{"compound": "InGaZnO4 in a low-density amorphous state at 5.24 g/cm³", "system": "In atom (neighbours O at 2.05, 2.08, 2.14, 2.15 and 2.18 Å; nearest metal Zn at 3.03 Å; 5.15 Å from the defect) at an O vacancy holding one H (charge 0; as H on metal; the missing O was bonded to 1 Ga and 2 Zn; nearest metals Ga at 1.7 Å, Zn at 1.8 Å, Zn at 1.8 Å, In at 3.1 Å and Zn at 3.5 Å)", "method": "HSE06 on r2SCAN geometries", "remark": "a learned potential made the glass; it may ionize in a larger cell; this form is never the stable one in HSE06", "l = 0 component of the spin population in the atom's PAW augmentation sphere [electrons]": 0.003, "p component of the local spin magnetization in the PAW sphere [electrons]": 0.002, "n_d↑ − n_d↓ in the atom's PAW sphere [electrons]": 0.001}